Li₃PSSe₃ [Cm, #8] by PET-OMAD-S (machine-learned potential) => volume 22 Å³ per atom
Hf2MoGa5 [I4/mmm] by DFT-r2SCAN => lattice constant a 5.717 Å, lattice constant c 8.111 Å
Co-Ga-Al compound Co₃Ga₂Al₂ [R-3m, #166], (0001) surface, thickness t = 12.8 Å by DFT-HSE06 => work function 4.7 eV
Ca3LaPt8 [P1] by TASK => density of states within about 0.4 eV of the Fermi level 0.525 states/eV per atom
V2W3C2N3 [P3m1], O substituting for N (next to 6 W), 1 in 12 by DFT-r2SCAN => density of states within about 0.4 eV of the Fermi level 0.297 states/eV per atom
Pt2CuIn [I4/mmm], neutral In vacancy, 32-atom cell, from the pure elements by DFT-PBEsol => formation energy 2.9 eV
ordered Mg₀.₅Zn₀.₅Se [Cm, #8], V_Se[0] (site 2 of 8), 32-atom supercell, elemental reference states by optB86b-vdW (remark: doubtful: it includes the strain energy of another functional's geometry) => formation energy 3.6 eV
anatase titania [I4₁/amd, #141], Zn_Ti, substitution level 1/10 by PET-OMat-S (machine-learned potential) => substitution energy 8.6 eV
BN [F-43m], Pd substituting for B, 1 in 27 by DFT-PBEsol (remark: doubtful: the moment doesn't fit the electron count, so bands are partly filled on this k-mesh) => calculated widest gap near the Fermi level 2.200 eV, calculated gap between filled and empty levels 0.000 eV [expt.: undoped BN (zincblende, F-43m): band gap = 6.4 eV (300 K)]
Y-Sc-Pd compound YSc₄Pd₅ [P4/mmm, #123] by DFT-PBEsol => bulk modulus 118 GPa
KHS (potassium bisulfide) [Cmcm, #63], (100) surface, thickness t = 9.3 Å by WC (remark: doubtful: it includes the strain energy of another functional's geometry) => surface energy 0.1 J/m²
Ni₃CoGeSi₃ [Pmm2, #25], Au_Ni (10-fold site), substitution level 1/12 by DFT-PBEsol => substitution energy 1.7 eV
strontium cobalt rhenium oxide (Sr₂CoReO₆) [P2₁/c, #14], V_O[0] (site 2 of 3), 40-atom supercell, elemental reference states by DFT-r2SCAN (remark: not the ground state; doubtful) => formation energy 4.7 eV
L12 AgPt₃ [Pm-3m, #221], Re_Pt, substitution level 1/24 by PET-OMAD-S (machine-learned potential) => substitution energy 0.6 eV
In4Al3N7 [I-4m2], Ti substituting for In (site 1 of 2), 25% Ti by r2SCAN+SOC => calculated widest gap near the Fermi level 1.607 eV, calculated gap between filled and empty levels 0.000 eV
La2Ni3IrSn4 [C222], Ga substituting for Sn (site 2 of 3), 1 in 12 by BEEF-vdW (remark: doubtful: it includes the strain energy of another functional's geometry) => substitution energy 0.0 eV
MgYRh4Sb2 [R-3m], (11-20) surface, 8.9 Å film by DFT-PBEsol => work function 4.0 eV
ordered Ge₀.₉₃₇₅Si₀.₀₆₂₅ [Fmm2, #42], Al_Ge (site 4 of 5), substitution level 1/30 by DFT-HSE06 => calculated widest gap near the Fermi level 0.668 eV, calculated gap between filled and empty levels 0.000 eV
MoOBrCl₃ [P1, #1] by TM (remark: doubtful: it includes the strain energy of another functional's geometry) => energy of mixing from MoOBr4 and MoOCl4 in the I4 structure 1.592 meV/atom
BaSr3V2O8 [Amm2] by vdW-DF (remark: doubtful: it includes the strain energy of another functional's geometry) => energy of mixing from Sr2VO4 and Ba2VO4 in the I4/mmm structure 12.68 meV/atom
AuCu2Zn [P4/mmm], In substituting for Zn, 1 in 8 by DFT-r2SCAN => lattice constant a 3.837 Å, lattice constant c 3.742 Å, mean distance from the doped site to its 12 nearest neighbours 2.758 Å, change in volume per atom 1.771 %
hafnium molybdenum platinum silicide (Hf₂MoPtSi₂) [Pmc2₁, #26], (110) surface, thickness t = 10.1 Å by DFT-r2SCAN => calculated band gap 0.0 eV
rhombohedral perovskite AlBiO₃, Cu_Bi, substitution level 1/8 by r2SCAN+rVV10 => net spin moment of the cell 2 μB, largest spin moment on one atom 0.849 μB
UReB4 [Cmmm], Hf substituting for U, 1 in 4 by DFT-r2SCAN => substitution energy -0.1 eV
calcium scandium copper germanide (CaScCu₂Ge₂) [P-3m1, #164], V_Sc[0], 24-atom supercell by BEEF-vdW => density of states within about 0.4 eV of the Fermi level 0.374 states/eV per atom
BaGa2Si2 [Cmcm], (100) surface, 8.5 Å film by DFT-PBEsol => density of states within about 0.2 eV of the Fermi level 0.310 states/eV per atom
zinc tin oxide (Zn₆SnO₈) [Fm-3m, #225] by AM05 => hole mass (harmonic mean over directions) 0.814 m_e
ScGe₂ (scandium digermanide) [C2/c, #15] by HISS => density of states within about 0.4 eV of the Fermi level 0.315 states/eV per atom
palladium telluride (Pd₈Te) [I4/mmm, #139], (100) surface, thickness t = 8.3 Å by DFT-r2SCAN => work function 4.7 eV
chromium gallium carbide MAX phase [P6₃/mmc, #194], Zr_Ga, substitution level 1/8 by WC => density of states within about 0.4 eV of the Fermi level 0.835 states/eV per atom
C₃N₂H₄I [C2/m, #12], two-dimensional structure, 2 ML by HSEsol => electron affinity 2.5 eV
NbNi7 [P-6m2], neutral Ni vacancy (site 1 of 3), 24-atom cell by r2SCAN+SOC (remark: doubtful: the average over energy may be far from the value at the Fermi level itself, and can even change the other way) => density of states within about 0.4 eV of the Fermi level 1.353 states/eV per atom